{"formula": "PtRu", "sg": "P4/mmm", "xc": "PBEsol+DMFT", "largest persistent d-electron local moment in the paramagnet [μ_B]": 0.242, "largest instantaneous d-electron local moment [μ_B]": 1.619, "mass enhancement factor": 1.196}